Task: estimate the r²SCAN+rVV10 result for one Br atom on free-standing monolayer h-BN with a four-atom hole (one N and its three neighbours) whose 6 rim atoms each carry one H (where it lands) (remark: within the noise).
Answer: frozen-sheet ν̃_harm of the highest guest mode 90 1/cm, harmonic wavenumber ν̃ of the 2nd highest guest mode (rigid membrane) 44 1/cm and harmonic frequency of the adsorbate's 3rd highest mode (substrate held fixed) 23 1/cm

Task: estimate the r²SCAN+rVV10 result for one Se atom on free-standing graphene with a divacancy whose 4 rim atoms each carry one H (at the transition state for permeation).
Answer: frozen-sheet ν̃_harm of the highest guest mode 297 1/cm and harmonic wavenumber ν̃ of the 2nd highest guest mode (rigid membrane) 256 1/cm